amorphous oxide with a metal composition of In:Ga:Zn = 3:2:1, Zn atom (neighbours O at 1.94, 1.99, 2.03 and 2.03 Å; nearest metal Ga at 3.02 Å; 2.9 Å from the defect) at an O vacancy (charge +2; the missing O was bonded to 3 In and 1 Ga; nearest metals Ga at 2.1 Å, In at 2.3 Å, In at 2.4 Å, In at 2.8 Å and Zn at 2.9 Å)
functional: r2SCAN ΔSCF
remark: not checked against measurements; a learned potential made the glass; includes a lasting rearrangement of the glass; without the cell's charged background, about 0.2 eV higher per unit of positive charge
core-level Zn 2p binding-energy shift (relative to its element's mean in the defect-free film): -0.03 eV